DFT (r2SCAN) predicts that C on a lattice site next to C on a lattice site in Ge (net spin 0 μB at charge 0 and 1 μB at charge -1) (remark: the pair isn't bound at some charges; one vibration describes it poorly; from an extrapolated curve; such values missed their lab check) has a Huang Rhys factor (charge 0, from the geometry of charge -1) of 7.6 and a Huang Rhys factor (charge -1, from the geometry of charge 0) of 49. transition-state theory on PBE0-D3(BJ) on r2SCAN+rVV10 geometries predicts that one Kr atom in amorphous carbon-doped silicon oxide (SiCOH) with a methyl/Si molar ratio of unity (represented by Si22C22O33H66) (remark: not checked against measurements; the glass is a bond-switching model; uncertain by an order of magnitude or more; a real film may be far more permeable; in some cells the gas only turns or shifts at the saddle, or the top is approximate, as no saddle converged, or what the saddle joins is unconfirmed, or the barrier is only a lower bound for its path, or one of the path's saddles is unconfirmed, so the barrier may be too low) has a log10 of the permeability in mol/(m s Pa) (dilute gas, 25 °C, median over 5 cells) of -20.2, a log10 of the permeability in mol/(m s Pa) (dilute gas, 200 °C, median over 5 cells) of -17.9 and a log10 of the permeability in mol/(m s Pa) (dilute gas, 400 °C, median over 5 cells) of -16.7. r2SCAN + harmonic transition-state theory on rescaled RPBE geometries and vibrations predicts that I diffusing interstitially in Ni (Fm-3m) (ferromagnetic, at rest I takes a site of Ni and pushes that atom out, under 1 bar of I2, as if the solution stayed dilute and no compound formed) (remark: not checked against measurements; the lowest interstitial has a host atom off its site, which may take a high barrier to reach; in the undisturbed crystal it would dissolve less, bind to vacancies more strongly and perhaps move faster; the small cell strains the interstitial, raising its energy; the small cell strains the saddle, raising its energy; this functional tends to overestimate metals' moments) has a log10 of the permeability in atoms/(m s) (100 °C) of -99.6, a log10 of the permeability in atoms/(m s) (400 °C) of -47.3 and a log10 of the permeability in atoms/(m s) (800 °C) of -22.9. DFT (r2SCAN) gives an O vacancy near the interface of Al-doped HfO2/SiO2 on Si(001) (0.8 Å into the amorphous SiO2 from interface 2, the first interface of SiO2 with HfO2, total charge 0, reaction: Si-Si + H2O → Si-OH + H-Si) (remark: one path at one site in one model; an end point may not be fully relaxed; not checked against measurements) a forward barrier of 1.56 eV, a reverse barrier of 2.86 eV and a reaction energy (final less initial state) of -1.30 eV. optB88-vdW//rev-vdW-DF2 gives AlI3(ads) → AlI2(ads) + I(ads) on Al3Ti(110) (Al termination, F precoverage 15.0 nm⁻²) (1.4 nm² cell) (remark: the same calculation in rev-vdW-DF2 missed its lab check on clean surfaces' barriers; the layer has a lower arrangement that the search missed; the surface itself rearranges; the layer rearranges into a higher form than its reference, and a lower one may exist; may include a further rebuilding of the surface; any barrier to entering the layer is left out; only an estimate, as no saddle converged) an energy of the transition state relative to the gas-phase reactant of -0.02 eV. r2SCAN ΔSCF on r2SCAN+rVV10 geometries predicts that a surface Co atom (bonded to 9 Co, and to 2 C of the adsorbate; 0.1 Å above the adsorbate-free surface's top heavy atom; one of 3 alike) beside intact adsorbed thiophene on pristine Co(0001) (coverage 1.19 per nm²) (remark: its lab check passed, but had no case like this; at best metastable, as a reacted form is lower; about the mean of a spin-split line) has a core-level Co 2p3/2 binding-energy shift (relative to the substrate's own line) of -0.10 eV, an initial-state part of the Co 2p3/2 shift (relative to the substrate's own line) of -0.26 eV and a final-state (screening) part of the Co 2p3/2 shift (relative to the substrate's own line) of 0.16 eV. HSE06 on r2SCAN geometries predicts that V_N at an undissociated perfect screw dislocation in BN (F-43m) (Burgers vector 1/2⟨110⟩, line along ⟨110⟩, lowest core structure found, one defect per 10.2 Å of line) (remark: the same calculation in r2SCAN missed its lab check in Si) has a binding energy to the dislocation (positive if they attract, Fermi level 1.71 eV above the valence band) of 2.08 eV and a binding energy to the dislocation (positive if they attract, Fermi level 4.51 eV above the valence band) of 4.23 eV. r2SCAN+rVV10//rev-vdW-DF2 gives the splitting of adsorbed SiHCl3 into adsorbed SiCl3 and one hydrogen adatom on Si-terminated Mo3Si(110) with silicon predeposited at an areal density of 8.9 atoms/nm² (1.35 nm² cell) (remark: the same calculation in rev-vdW-DF2 missed its lab check on clean surfaces' barriers) an activation barrier from the adsorbed reactant of 0.43 eV and an energy of the transition state relative to the gas-phase reactant of -0.04 eV.